We ran r2SCAN+rVV10 on the nickel tungsten sulfide NiW2S6 in P-3m1 and found that its net spin moment is 0.00 Bohr magnetons per atom.